cubic Be4 Se1 Te3 (110) in P-43m
functional: r²SCAN+rVV10
surface formation energy: 0.6 J/m²

tetragonal Cd2 Cu1 Ga1 Te4 (102) in I-42m
functional: r2SCAN
surface formation energy: 0.3 J/m²

Mo5SiB2 (T2), (114) surface
functional: r2SCAN
surface formation energy: 3.0 J/m²

orthorhombic Al3 Ba2 Si1 (111) in Pmm2
functional: r2SCAN
surface formation energy: 0.7 J/m²